Simulation summary

r²SCAN gives interstitial B at the metastable form of the coincidence interface of RuAl(110) with O-terminated α-quartz SiO2(0001) (one solute atom per 1.26 nm², matched at 10:6 surface cells, rotated by 0°, SiO2 strained by 1.1% and -1%) (remark: not checked against measurements; an idealized interface, with no sites tried inside the SiO2; the partner has distorted; the clean interface may be only metastable; it's nearly two separate defects in one place; may depend strongly on the coverage; may not be fully relaxed; the host has moments that may be an artifact; the interface was relaxed in a higher electronic state; the conductor would break within itself first; the fracture surfaces are metastable; the bare oxygen-rich face may have a lower form) a free-surface segregation energy from an interstitial site in bulk RuAl (negative if bound), solute on the RuAl fracture surface of -2.15 eV.